DFT results

ωB97M-V/SMD//B3LYP-D4 gives INT2 for Ge–O cleavage by HCl in the GeO₂ cluster model GeCl₃-OGeH₃ in aqueous solution (3 further explicit waters, etchant at 1 mol/L, its parts already together, associative path; at this point: adduct) a Ge-O Wiberg bond order (bond to the leaving group) of 0.42, an intrinsic atomic orbital charge on the central Ge of 1.09 e and an intrinsic atomic orbital charge on the leaving O of -0.78 e.
ωB97M-V/SMD//B3LYP-D4 predicts that the third transition state in the aqueous cleavage of the Ge-O bond of Ge(OH)3-OGeH3 (a cluster model of GeO2) by F⁻ (3 further explicit waters, etchant at 1 mol/L, associative path; at this point: Ge-O breaks) has a Ge-O Wiberg bond order (bond to the leaving group) of 0.12, an intrinsic atomic orbital charge on the central Ge of 1.74 e and an intrinsic atomic orbital charge on the leaving O of -0.85 e.
ωB97M-V/SMD//B3LYP-D4 gives the first intermediate in the aqueous cleavage of the Ge-O bond of Ge(OH)3-OSi(OH)3 (a cluster model of SiGe's oxide) by HF with H3O⁺ (3 further explicit waters, etchant at 1 mol/L, its parts already together, associative path; at this point: adduct) a Ge-O Wiberg bond order (bond to the leaving group) of 0.51, an intrinsic atomic orbital charge on the central Ge of 1.78 e, an intrinsic atomic orbital charge on the leaving O of -0.98 e and a Ge-F Wiberg bond order (new bond) of 0.49.
ωB97M-V/SMD//B3LYP-D4 predicts that the second transition state in the aqueous cleavage of the Ge-O bond of Ge(OH)3-OGeH3 (a cluster model of GeO2) by HCl (3 further explicit waters, etchant at 1 mol/L, its parts already together, associative path; at this point: Ge-O breaks) has a Ge-O Wiberg bond order (bond to the leaving group) of 0.17, an intrinsic atomic orbital charge on the central Ge of 1.60 e and an intrinsic atomic orbital charge on the leaving O of -0.84 e.
ωB97M-V/SMD//B3LYP-D4 predicts that the second intermediate in the aqueous cleavage of the Ge-O bond of GeF3-OSiH3 (a cluster model of SiGe's oxide) by HCl (3 further explicit waters, etchant at 1 mol/L, its parts already together, associative path; at this point: adduct) has a Ge-O Wiberg bond order (bond to the leaving group) of 0.53, an intrinsic atomic orbital charge on the central Ge of 1.68 e, an intrinsic atomic orbital charge on the leaving O of -0.93 e and a Ge-Cl Wiberg bond order (new bond) of 0.71.
ωB97M-V/SMD//B3LYP-D4 predicts that the second TS in the Ge-O bond-breaking reaction of the GeO₂ model cluster GeCl₃-OGeH₃ with OH⁻(aq) (3 further explicit waters, etchant at 1 mol/L, associative path; at this point: Ge-O forms) has a Ge-O Wiberg bond order (bond to the leaving group) of 0.71, an intrinsic atomic orbital charge on the central Ge of 1.31 e, an intrinsic atomic orbital charge on the leaving O of -0.90 e and a Ge-O Wiberg bond order (forming bond) of 0.11.
ωB97M-V/SMD//B3LYP-D4 gives intermediate IM2 in the Ge-O bond-breaking reaction of OH⁻(aq) with the GeO₂ model cluster GeCl₂(OH)-OGeH₃ (3 further explicit waters, etchant at 1 mol/L, associative path; at this point: adduct) a Ge-O Wiberg bond order (bond to the leaving group) of 0.64, an intrinsic atomic orbital charge on the central Ge of 1.46 e and an intrinsic atomic orbital charge on the leaving O of -0.92 e.
ωB97M-V/SMD//B3LYP-D4 predicts that the second activated complex formed as HF splits the germanium–oxygen bond of GeCl(OH)₂-OGeH₃ (a cluster mimicking GeO₂) in aqueous solution (3 further explicit waters, etchant at 1 mol/L, associative path; at this point: H transfer) has a Ge-O Wiberg bond order (bond to the leaving group) of 0.61, an intrinsic atomic orbital charge on the central Ge of 1.66 e and an intrinsic atomic orbital charge on the leaving O of -0.81 e.
ωB97M-V/SMD//B3LYP-D4 gives the third transition state in the aqueous cleavage of the Ge-O bond of GeCl(OH)2-OGeH3 (a cluster model of GeO2) by HF with H3O⁺ (3 further explicit waters, etchant at 1 mol/L, its parts already together, associative path; at this point: Ge-O breaks) a Ge-O Wiberg bond order (bond to the leaving group) of 0.07, an intrinsic atomic orbital charge on the central Ge of 1.66 e and an intrinsic atomic orbital charge on the leaving O of -0.80 e.
ωB97M-V/SMD//B3LYP-D4 predicts that the second TS in the Ge-O bond-breaking reaction of the GeO₂ model cluster Ge(OH)F₂-OGe(OH)₃ with HF₂⁻(aq) (3 further explicit waters, etchant at 1 mol/L, associative path; at this point: Ge-F forms and H transfer) has a Ge-O Wiberg bond order (bond to the leaving group) of 0.70, an intrinsic atomic orbital charge on the central Ge of 1.82 e, an intrinsic atomic orbital charge on the leaving O of -0.94 e and a Ge-F Wiberg bond order (forming bond) of 0.11.
ωB97M-V/SMD//B3LYP-D4 gives the second transition state in the aqueous cleavage of the Ge-O bond of GeF3-OGe(OH)3 (a cluster model of GeO2) by H2O2 (keeping its O-O bond) (3 further explicit waters, etchant at 1 mol/L, associative path; at this point: H transfer) a Ge-O Wiberg bond order (bond to the leaving group) of 0.76, an intrinsic atomic orbital charge on the central Ge of 1.89 e and an intrinsic atomic orbital charge on the leaving O of -0.93 e.
ωB97M-V/SMD//B3LYP-D4 predicts that the first transition state for cleavage of the Ge–O bond in the GeO₂ cluster model Ge(OH)F₂-OGe(OH)₃ by HF₂⁻ in aqueous solution (3 further explicit waters, etchant at 1 mol/L, associative path; at this point: Ge-F forms and H transfer) has a Ge-O Wiberg bond order (bond to the leaving group) of 0.79, an intrinsic atomic orbital charge on the central Ge of 1.88 e, an intrinsic atomic orbital charge on the leaving O of -0.92 e and a Ge-F Wiberg bond order (forming bond) of 0.06.
ωB97M-V/SMD//B3LYP-D4 predicts that TS3 for Ge–O bond cleavage in GeCl(OH)₂-OGeH₃ (GeO₂ cluster model) by aqueous OH⁻ (3 further explicit waters, etchant at 1 mol/L, associative path; at this point: Ge-O breaks) has a Ge-O Wiberg bond order (bond to the leaving group) of 0.20, an intrinsic atomic orbital charge on the central Ge of 1.55 e and an intrinsic atomic orbital charge on the leaving O of -0.82 e.
ωB97M-V/SMD//B3LYP-D4 gives the first TS on the Ge–O cleavage pathway for attack of HF together with H₃O⁺ on the GeO₂ model cluster Ge(OH)₃-OGe(OH)₃ in water (3 further explicit waters, etchant at 1 mol/L, its parts already together, associative path; at this point: Ge-F forms) a Ge-O Wiberg bond order (bond to the leaving group) of 0.73, an intrinsic atomic orbital charge on the central Ge of 1.78 e, an intrinsic atomic orbital charge on the leaving O of -0.92 e and a Ge-F Wiberg bond order (forming bond) of 0.13.
ωB97M-V/SMD//B3LYP-D4 predicts that the third intermediate in the aqueous cleavage of the Ge-O bond of GeF3-OGe(OH)3 (a cluster model of GeO2) by F⁻ (3 further explicit waters, etchant at 1 mol/L, associative path; at this point: adduct) has a Ge-O Wiberg bond order (bond to the leaving group) of 0.37, an intrinsic atomic orbital charge on the central Ge of 1.84 e and an intrinsic atomic orbital charge on the leaving O of -0.79 e.
ωB97M-V/SMD//B3LYP-D4 gives the first intermediate in the aqueous cleavage of the Ge-O bond of GeF3-OSiH3 (a cluster model of SiGe's oxide) by OH⁻ (3 further explicit waters, etchant at 1 mol/L, associative path; at this point: adduct) a Ge-O Wiberg bond order (bond to the leaving group) of 0.67, an intrinsic atomic orbital charge on the central Ge of 1.84 e and an intrinsic atomic orbital charge on the leaving O of -0.97 e.
ωB97M-V/SMD//B3LYP-D4 gives the first activated complex formed as HCl splits the germanium–oxygen bond of Ge(OH)₂F-OGe(OH)₃ (a cluster mimicking GeO₂) in aqueous solution (3 further explicit waters, etchant at 1 mol/L, its parts already together, associative path; at this point: Ge-Cl forms) a Ge-O Wiberg bond order (bond to the leaving group) of 0.79, an intrinsic atomic orbital charge on the central Ge of 1.83 e, an intrinsic atomic orbital charge on the leaving O of -0.93 e and a Ge-Cl Wiberg bond order (forming bond) of 0.07.
ωB97M-V/SMD//B3LYP-D4 gives the first transition state in the aqueous cleavage of the Ge-O bond of GeH(GeH3)2-OH (a cluster model of germanium) by HF with H3O⁺ (3 further explicit waters, etchant at 1 mol/L, its parts already together, associative path; at this point: Ge-F forms and H transfer) (remark: a structure keeps a stray imaginary mode) a Ge-O Wiberg bond order (bond to the leaving group) of 0.41, an intrinsic atomic orbital charge on the central Ge of 0.53 e, an intrinsic atomic orbital charge on the leaving O of -0.70 e and a Ge-F Wiberg bond order (forming bond) of 0.21.
ωB97M-V/SMD//B3LYP-D4 predicts that the first transition state in the aqueous cleavage of the Ge-O bond of GeH2(SiH3)-OH (a cluster model of SiGe) by HF (3 further explicit waters, etchant at 1 mol/L, associative path; at this point: Ge-F forms and 4 H transfers) has a Ge-O Wiberg bond order (bond to the leaving group) of 0.52, an intrinsic atomic orbital charge on the central Ge of 0.66 e, an intrinsic atomic orbital charge on the leaving O of -0.88 e and a Ge-F Wiberg bond order (forming bond) of 0.25.
ωB97M-V/SMD//B3LYP-D4 gives the second transition state in the aqueous cleavage of the Ge-O bond of Ge(OH)3-OSiH3 (a cluster model of SiGe's oxide) by HF with H3O⁺ (3 further explicit waters, etchant at 1 mol/L, its parts already together, associative path; at this point: H transfer) a Ge-O Wiberg bond order (bond to the leaving group) of 0.47, an intrinsic atomic orbital charge on the central Ge of 1.77 e and an intrinsic atomic orbital charge on the leaving O of -0.90 e.
ωB97M-V/SMD//B3LYP-D4 gives the second TS in the Ge-O bond-breaking reaction of the GeO₂ model cluster Ge(OH)₂F-OGe(OH)₃ with OH⁻(aq) (3 further explicit waters, etchant at 1 mol/L, associative path; at this point: Ge-O breaks) a Ge-O Wiberg bond order (bond to the leaving group) of 0.10, an intrinsic atomic orbital charge on the central Ge of 1.80 e and an intrinsic atomic orbital charge on the leaving O of -1.01 e.
ωB97M-V/SMD//B3LYP-D4 predicts that the intermediate in the aqueous cleavage of the Ge-O bond of GeH3-OH by H3PO4 (3 further explicit waters, etchant at 1 mol/L, associative path; at this point: adduct) has a Ge-O Wiberg bond order (bond to the leaving group) of 0.27, an intrinsic atomic orbital charge on the central Ge of 0.80 e and an intrinsic atomic orbital charge on the leaving O of -0.70 e.
ωB97M-V/SMD//B3LYP-D4 gives the third intermediate in the aqueous cleavage of the Ge-O bond of GeF3-OSiH3 (a cluster model of SiGe's oxide) by HF (3 further explicit waters, etchant at 1 mol/L, associative path; at this point: adduct) a Ge-O Wiberg bond order (bond to the leaving group) of 0.43, an intrinsic atomic orbital charge on the central Ge of 1.87 e and an intrinsic atomic orbital charge on the leaving O of -0.83 e.
ωB97M-V/SMD//B3LYP-D4 gives the second TS in the Ge-O bond-breaking reaction of the SiGe model cluster GeH₂(SiH₃)-OH with HF₂⁻(aq) (3 further explicit waters, etchant at 1 mol/L, associative path; at this point: 2 H transfers) a Ge-O Wiberg bond order (bond to the leaving group) of 0.46, an intrinsic atomic orbital charge on the central Ge of 0.67 e and an intrinsic atomic orbital charge on the leaving O of -0.85 e.